First-principles data

compound & symmetry & theory & remark & result & expt. \\
\hline
YOsB$_4$ & Pbam & r²SCAN & - & ΔE$_f$ -0.63 eV atom⁻¹ & - \\
CrSnTaO$_6$ & P$\bar{3}$1c & r²SCAN+U & - & m$_e$* in the ab plane 2.7 m_e; m$_e$* along c 1.9 m_e & - \\
C$_8$H$_{40}$N$_4$O$_{16}$P$_4$ & P2$_1$/c & r²SCAN+rVV10 & - & hole effective mass at 21° from [10$\bar{1}$] 7.2 m_e; hole effective mass at 3° from [101] 20 m_e; hole effective mass along the b axis 27 m_e & - \\
Cs$_5$LiBi$_2$ & P6$_3$/mmc & r²SCAN+rVV10 & - & convex hull distance ΔE$_{hull}$ 27 meV/atom; atomisation energy per atom 1.86 eV atom⁻¹; density 4.36 g/cm3; SOC-corrected formation energy -0.529 eV atom⁻¹ & - \\
ScZr4N & C2/c & r²SCAN & - & ε′(633 nm) 0.64; optical dielectric constant (imaginary part, 633 nm) 23 & - \\
La$_5$PdIn$_2$ & Pbam & r²SCAN & - & L* 79; a* -3; b* 5; C* (CIELAB color) 5 & - \\
Mn$_4$Pd$_7$Pt & P$\bar{1}$ & r²SCAN & - & Mn 3d partial density of states at the Fermi level per eV per Mn atom 0.17; Pd 4d partial density of states at the Fermi level per eV per Pd atom 0.31; Pt 5d partial density of states at the Fermi level per eV per Pt atom 0.45 & - \\
α-AgF2 & Pbca & r²SCAN & - & ΔE$_f$ -1.33 eV atom⁻¹ & formation enthalpy = -86 kcal/mol (298 K) \\
YCo$_2$B$_2$C & I4/mmm & r²SCAN & - & DOS at E$_F$ 0.40 per eV per atom & - \\
monoclinic ilvaite CaFe$_3$Si$_2$O$_8$(OH) & - & r²SCAN+U & - & T$_{MF}$ 318 K; Curie-Weiss temperature θ$_{CW}$ -0.38 K; magnon energy bandwidth 55 meV; maximum magnon velocity 3.8 km s⁻¹ & CaFe3Si2O8(OH) (ilvaite): Curie-Weiss temperature = -300 K \\
MgCu$_4$ZnGa$_2$ & P4/mmm & r²SCAN & - & computed E$_{gap}$ 0.00 eV & - \\
Ti$_4$TaIr$_5$ & P4/mmm & r²SCAN & metallic, and in good metals electrons carry most of the heat & ratio of bulk modulus to shear modulus 2.63; v$_l$ 5.12 km s⁻¹; transverse sound velocity 2.57 km s⁻¹; average speed of sound 2.88 km s⁻¹; Debye temp. 348 K; theoretical minimum κ$_L$ 0.94 W m-1 K-1 & - \\